Mn2CoGeC (P4/mmm, #123)
functional: r2SCAN
formation energy: 0.02 eV/atom

La2Ge2VN5 (P2_12_12_1, #19)
functional: r2SCAN
formation energy: -1.01 eV/atom

CaFe2O4 (R-3m)
functional: r2SCAN
formation energy: -2.10 eV/atom
measured: CaFe2O4 (Pnma): formation enthalpy -1479.5 kJ/mol (298 K)

Lu2SnO4 (P2_12_12_1, #19)
functional: r²SCAN+rVV10
formation energy: -3.11 eV/atom

SrVO3 (P-3m1, #164)
functional: r2SCAN
formation energy: -3.01 eV/atom

Sc5Ni2 (C2/c, #15)
functional: r2SCAN
formation energy: -0.28 eV/atom

WMo3N6 (C2/m)
functional: r2SCAN
formation energy: -0.40 eV/atom

Sc3Au (Pnma)
functional: r2SCAN
formation energy: -0.50 eV/atom

LiY2VN4 (C2, #5), ISPIN = 1
functional: r2SCAN
formation energy: -1.34 eV/atom

ilmenite-type NiMnO3 (R-3)
functional: r2SCAN
formation energy: -1.75 eV/atom

rhombohedral vanadium(III) sulphate
functional: r²SCAN+U
formation energy: -1.86 eV/atom

LAH (Pnma, #62)
functional: r2SCAN
formation energy: -0.17 eV/atom
measured: LiAlH4 (P21/c): formation enthalpy -116.3 kJ/mol (298.15 K)

V4Si (R-3)
functional: r2SCAN
formation energy: -0.42 eV/atom

spinel Y2MgS4
functional: r2SCAN
formation energy: -2.19 eV/atom

HgGaTe2 (R-3m, #166)
functional: r2SCAN
formation energy: -0.17 eV/atom

Bi2ZrO5 (P2, #3)
functional: r²SCAN+rVV10
formation energy: -2.23 eV/atom

YNiGaS4 (P4122)
functional: r²SCAN+rVV10
formation energy: -1.23 eV/atom

Zr3PtB3 (Cm, #8), ISPIN = 1
functional: r2SCAN
formation energy: -0.96 eV/atom

boron orthophosphate (C222_1, #20)
functional: r²SCAN0
formation energy: -2.54 eV/atom

Pd3B2 (P6_3/mmc, #194)
functional: r2SCAN
formation energy: -0.01 eV/atom

Ni2MoS5 (C2/m)
functional: r²SCAN+rVV10
formation energy: -0.53 eV/atom

NbAl2C3 (P3, #143)
functional: r²SCAN+rVV10
formation energy: -0.11 eV/atom

TmWO3(PO4) (P2_1, #4)
functional: r²SCAN+rVV10
formation energy: -2.82 eV/atom

ZnInSbTe (P3m1, #156)
functional: r2SCAN
formation energy: -0.29 eV/atom